Calculated properties

| formula | case | theory | remark | result |
|---|---|---|---|---|
| Nb in place of one Ir atom 0.7 Å below the stepped Ir(211) surface | - | r²SCAN+rVV10 on rescaled rev-vdW-DF2 geometries | the same calculation in rev-vdW-DF2 missed its lab check on pure metals | formation energy of substitutional Nb on the Ir site (referenced to the elemental solids) -2.23 eV; impurity segregation energy, E(this site) − E(same site type 4.6 Å deep) -0.25 eV |
| the gas-phase ion-pair formation e⁻ + Hf(NMe2)3(OSiH3) → Hf(NMe2)2(OSiH3)⁺ + NMe2⁻ + e⁻ | - | PBE0-D3(BJ)//ωB97X-D3(BJ) | not checked against measurements | 0 K thermochemical threshold energy 9.20 eV |
| low quartz (silicon(IV) oxide) | B-for-Si substitution complexed with a P-for-Si substitution (B_Si–P_Si), total magnetic moment 0 μB for q = 0 and 1 μB for q = -1, metastable configuration at q = 0 | r²SCAN | one charge is never the lowest (negative U); such energies were too low in their lab check | E_opt (vertical), electron photoionization to the conduction band from charge -1 3.66 eV; vertical luminescence energy for valence-band hole capture, initial defect charge -1 2.95 eV |
| V_O–Cl complex near the a-HfO2/a-SiO2 interface | in the amorphous HfO2, 2.7 Å away from interface 1 | HSE | one site in one model; shallow levels aren't counted | thermodynamically stable charge state with E_F at the valence band maximum of amorphous HfO2 3 e; stable charge q with the Fermi energy at the amorphous HfO2 conduction-band edge -3 e |
| amorphous-phase Ga2O3 | O atom (neighbours Ga at 1.84 Å (which has 4 O), Ga at 1.86 Å (4 O), Ga at 1.98 Å (3 O); 2.16 Å from the defect) at an O vacancy (charge 0; the missing O was bonded to 3 Ga; nearest metals Ga at 1.4 Å, Ga at 1.6 Å, Ga at 2.3 Å, Ga at 3.1 Å and Ga at 3.6 Å) | r²SCAN ΔSCF | not checked against measurements; a learned potential made the glass | O 1s core-level binding energy shift relative to the O average in the defect-free film 0.74 eV |
| amorphous phase of In-Ga-Zn-O with 2:1:2 cation stoichiometry | O atom (bonded to 3 In and 1 Zn; 3.16 Å from the defect) at an O vacancy holding one H (charge +1; as H on metal; the missing O was bonded to 2 In and 1 Zn; nearest metals In at 2.0 Å, Zn at 2.1 Å, In at 2.1 Å, Zn at 2.9 Å and Ga at 3.6 Å) | r²SCAN | such values missed their lab check; a learned potential made the glass | ¹⁷O quadrupole coupling C_Q (eQV_zz/h) 2.22 MHz; EFG asymmetry parameter η 0.75 |
| reaction Cu(hfac)2(g) + 3 (CH3)3CNH2(g) → Cu(s) + Hhfac(g) + 3 CH3C(CH2)CH3(g) + 3 HCN(g) + 2 CO(g) + 6 HF(g) | Hhfac: hexafluoroacetylacetone (enol), hfac: hexafluoroacetylacetonate | r²SCAN+rVV10//rev-vdW-DF2 | this method missed its lab check, putting depositions too far uphill | reaction energy (electronic) 7.86 eV; Gibbs free energy of reaction at 200 °C and 1 bar partial pressure of each gas -1.52 eV; Gibbs free energy of reaction at 300 °C and 1 bar partial pressure of each gas -3.27 eV; Gibbs free energy of reaction at 400 °C and 1 bar partial pressure of each gas -5.02 eV |
| monoclinic hafnium(IV) oxide | Sr-for-Hf substitution complexed with an interstitial Li atom (Sr_Hf–Li_i), lowest-energy structure taken separately for each charge | HSE | not checked against measurements | lowest diagonal component of the elastic dipole tensor in its principal axes, for charge state -1 and a Fermi level at the valence band edge (positive if it swells the crystal) 15.6 eV; elastic dipole P_mid (intermediate eigenvalue, positive for outward expansion of the crystal), charge -1, E_F = VBM 18.2 eV; largest principal value of the elastic dipole tensor in charge state -1 with the Fermi level at the VBM (positive for lattice expansion) 30.2 eV |